a free-standing (101) film of 6 cation layers cut from tetragonal (P42/nmc) HfO2, indexed on a 3.6 × 3.6 × 5.2 Å cell, bare, doped with 2 Dy for Hf and 1 O vacancy per 45 Å² cell, dopants in the second cation layer | one-shot HSE06 on r2SCAN+rVV10 orbitals and geometries (remark: the same calculation in r2SCAN+rVV10 missed its lab check; the doped film is only metastable; the doped film is only metastable with the dopants in the middle) | segregation energy from the film's middle (negative if favorable): -0.504 eV per Dy